Computed values

DFT-r2SCAN predicts that TiVCP (No. 164) has a states at the Fermi level per eV per atom of its element (Ti 3d) of 0.45, a states at the Fermi level per eV per atom of its element (V 3d) of 0.45, a states at the Fermi level per eV per atom of its element (C 2p) of 0.033 and a states at the Fermi level per eV per atom of its element (P 3p) of 0.079.
DFT-r2SCAN gives V3Ni2Rh3 (Pmmm) a states at the Fermi level per eV per atom of its element (V 3d) of 0.97, a states at the Fermi level per eV per atom of its element (Ni 3d) of 0.50 and a states at the Fermi level per eV per atom of its element (Rh 4d) of 0.52.